Simulation summary

crystal & space group & functional & remark & V/N [Å3/atom] \\
\hline
AgCu$_{3}$ & P$\bar{6}$m2 & TM & doubtful: the cell isn't fully relaxed & 12.9 \\